Calculated properties

With DD-r²SCAN, we obtain for interstitial Hf in monoclinic HfO2 (space group P21/c) (net spin 0 μB at charge +2 and 1 μB at charge +1) (remark: a lower electronic state was found; such values missed their lab check) an Eem^vert (e⁻ capture, initial q = +2) of 1.02 eV and a Franck-Condon photoionization energy for electron release from charge +1 of 2.69 eV.